DFT results

MgScHf, (100) film, about 8 Å thick, with In for the outermost Mg by mBEEF → density of states N(E) averaged over approximately EF ± 0.2 eV 1.096 states/eV per atom
(112̄0)-oriented ordered Hf₀.₅Zr₀.₅Sb₀.₅As₀.₅ surface in P6̄m2, film thickness 3.9 Å by HSE06 → density of states N(E) averaged over approximately EF ± 0.2 eV 0.406 states/eV per atom
Sc₃IrO in R3̄c by r2SCAN+D3(BJ)-ATM → density of states N(E) averaged over approximately EF ± 0.2 eV 0.948 states/eV per atom
(1 0 0)-oriented W₆Ag surface in C2/m, film thickness 9.4 Å by r²SCAN → density of states N(E) averaged over approximately EF ± 0.2 eV 0.732 states/eV per atom